{"compound": "Ni2GaAl", "space_group": "Fm-3m", "method": "PET-OMAD-S (machine-learned potential)", "volume [Å³/atom]": 11.8}
{"compound": "InB₃Sb₂As₂", "space_group": "Amm2", "system": "-3% (001) biaxial strain", "method": "r2SCAN+D3(BJ)-ATM", "density of states within about 0.2 eV of the Fermi level [states/eV per atom]": 0.182, "energy relative to the unstrained cell [meV/atom]": 17.75, "mean in-plane stress, positive in tension [GPa]": -5.202}
{"compound": "HfTiZr₂O₈", "space_group": "Imm2", "method": "PBEsol0", "theoretical smallest direct gap [eV]": 5.084}
{"compound": "Pb₃MgS₂Se₂", "space_group": "R3̄m", "method": "BEEF-vdW", "hole mass (harmonic mean over directions) [m_e]": 0.218}
{"compound": "CaZrHf2O7", "space_group": "C2", "system": "+2% biaxial strain in the (001) plane", "method": "r2SCAN+rVV10", "energy relative to the unstrained cell [meV/atom]": 6.903, "mean in-plane stress, positive in tension [GPa]": 3.568}
{"compound": "N3Cl", "space_group": "Cmc21", "method": "r2SCAN+D3(BJ)", "formation energy [eV/atom]": 0.71}
{"compound": "Ti₄ScHf₃As₄", "space_group": "I4mm", "method": "GGA-PBEsol", "remark": "without LO-TO splitting", "highest zone-center phonon frequency [cm-1]": 369}
{"compound": "CdSe (cadmium selenide)", "space_group": "P4₂/mnm", "system": "+2.4% shear, axes [110] and [001]", "method": "HSE", "lowest optical phonon at the zone centre (negative if imaginary) [cm⁻¹]": 17.52}
{"compound": "InAl4SbAs4", "space_group": "R3m", "system": "+0.5% biaxial strain in the (11-20) plane", "method": "GGA-PBEsol", "volume [Å³/atom]": 25.2}
{"compound": "TiScNO₂", "space_group": "I2₁2₁2₁", "method": "GGA-PBEsol", "volume [Å³/atom]": 10.6}
{"compound": "Ga₄HgAs₄S", "space_group": "R3m", "method": "MACE-MPA-0 (machine-learned potential)", "formation energy [eV/atom]": -0.32}
{"compound": "AlGaSb2O8", "space_group": "P2", "method": "r²SCAN", "lattice constant a [Å]": 4.502, "lattice constant b [Å]": 5.505, "lattice constant c [Å]": 4.978, "density [g/cm³]": 6.303, "mean distance to the nearest neighbour [Å]": 1.932, "β of the conventional cell [°]": 90.23}
{"compound": "Ti₄SiC₂As", "space_group": "P6̄m2", "method": "PET-OMat-S (machine-learned potential)", "shear modulus (Hill average) [GPa]": 96.92, "Young's modulus (Hill average) [GPa]": 242.9, "elastic constant C11 [GPa]": 251.3, "elastic constant C12 [GPa]": 101.1, "elastic constant C13 [GPa]": 117.1, "elastic constant C33 [GPa]": 316.3}
{"compound": "Ni₄Pt₂FeMn", "space_group": "C222", "method": "DFT-LDA", "density of states within about 0.4 eV of the Fermi level [states/eV per atom]": 1.323, "spin polarisation near the Fermi level [%]": -11.80, "largest spin moment on one atom [μB]": 3.156}
{"compound": "BSiPN4", "space_group": "R3", "method": "GGA-PBEsol", "volume [Å³/atom]": 11.8}
{"compound": "Ag₂YbSi₂", "space_group": "Fmmm", "method": "optB88-vdW", "density of states within about 0.4 eV of the Fermi level [states/eV per atom]": 0.274}
{"compound": "AlAuSSe", "space_group": "Pm", "system": "fixed InAlSSe cell", "method": "HISS", "remark": "doubtful: a control may not isolate what it is meant to, or may not be quite as described", "theoretical band gap [eV]": 0.00}
{"compound": "ZnPd₂Ta", "space_group": "P4/mmm", "method": "HISS", "remark": "doubtful", "mean Fermi velocity [10⁵ m/s]": 7.204}
{"compound": "WVN", "space_group": "Imma", "method": "GGA-PBEsol", "volume [Å³/atom]": 11.1}
{"compound": "LiAg5In2Al4Se12", "space_group": "I-4", "method": "r²SCAN", "mean electron effective mass [m_e]": 0.17}
{"compound": "Mg₂SiO₄ (magnesium orthosilicate)", "space_group": "P3̄m1", "system": "biaxially strained by +1.5% in the (0001) plane, cell otherwise fixed", "method": "GW (G₀W₀@r2SCAN)", "theoretical smallest direct gap [eV]": 7.636, "measured": "unstrained Mg2SiO4 (forsterite, Pnma): band gap = 8.7 eV (300 K, normal-incidence specular reflectance)"}
{"compound": "RhTiLiSi", "space_group": "F4̄3m", "method": "AM05", "Poisson's ratio (Hill average)": 0.262, "longitudinal speed of sound in a polycrystal [km/s]": 7.023, "transverse speed of sound in a polycrystal [km/s]": 3.990, "elastic Debye temperature [K]": 562.4}
{"compound": "In5AsSb4", "space_group": "Cm", "method": "PET-MAD-S 1.6+D3(BJ) (machine-learned potential)", "volume [Å³/atom]": 33.0}
{"compound": "MnCuZn6", "space_group": "P4/mmm", "system": "+1% biaxial strain in the (001) plane", "method": "mTASK", "net magnetic moment [μB/atom]": 0.48}